DFT results

[hybrid DFT (HSE06)] Li2HgGeS2Se2 [C2]: electron effective mass m* = 0.20 mₑ
[PET-OMat-S (machine-learned potential)] Zn8S6SeTe [R3m, No. 160]: c44 = 25.67 GPa, ν (Hill average) = 0.293, polycrystalline longitudinal sound velocity = 4.781 km/s, transverse wave speed cT in a polycrystalline solid = 2.586 km/s, Debye temperature from elastic constants = 308.2 K